[LDA] TiSn2TaSe6S2 [Pm] (remark: doubtful: it includes the strain energy of another functional's geometry): energy relative to the composition-weighted average of TiSn2TaS8 and TiSn2TaSe8 in their P2/m forms = -8.135 meV atom⁻¹